DFT results

According to r2SCAN meta-GGA, Cu2GaAlSe2S2 (C2, No. 5) (at 300 kelvin) has a phonon frequency below which 50% of the heat is carried for a grain size of 100 nm of 48 cm-1 and a phonon frequency below which 90% of the heat is carried for a grain size of 100 nm of 96 cm-1.